At the rSCAN level, the (001) surface of C49 TiSi₂ (d_slab = 5.3 Å) (remark: doubtful: it includes the strain energy of another functional's geometry) shows a surface energy of 1.78 J/m2.

According to DFT (r2SCAN), a neutral O interstitial in NaLiSiH6 (F-43m) (36-atom cell) has a largest shift of a host atom of 1.430 Å.

At the WC level, the (101̄0) surface of CsZrBr₃ (cesium zirconium bromide) (#194) (d_slab = 6.9 Å) (remark: doubtful: it includes the strain energy of another functional's geometry) shows a surface energy of 0.12 J/m2.

At the DFT (LDA) level, the (001) surface of ReSTe (#216) (d_slab = 5.0 Å) shows a work function of 4.87 eV.